r2SCAN+rVV10 run on MgHg2CdSe4 in I-42m (remark: without LO-TO splitting) finished: highest zone-center phonon = 281 cm-1
r2SCAN+rVV10 run on buckhornite (Pb2BiAuTe2S3) (remark: without LO-TO splitting) finished: highest zone-center phonon = 276 cm-1
DFT-r2SCAN run on Ca5In2P6 in Pbam (remark: without LO-TO splitting) finished: highest zone-center phonon = 401 cm-1
r2SCAN+rVV10 run on RbI3 in Pnma (remark: without LO-TO splitting) finished: highest zone-center phonon = 155 cm-1